Simulation summary

low-density non-crystalline InGaZnO4 (mass density 5.53 g/cm³), O atom (bonded to 2 In and 2 Zn at 2.04 to 2.19 Å), pristine structure from quench run 3 / DFT (r2SCAN) (remark: such values missed their lab check; a learned potential made the glass) / ¹⁷O quadrupolar coupling constant C_Q: 3.03 MHz / EFG asymmetry parameter η: 0.67